According to PET-MAD-S 1.6 (machine-learned potential), the (101) facet of BaZn<sub>2</sub>P<sub>2</sub> (I4/mmm, No. 139) (thickness t = 3.8 Å) has a surface energy of 0.68 J m-2.

According to PBEsol, a sheet of HfZrP<sub>2</sub>Cl<sub>2</sub> has an IP of 5.83 eV.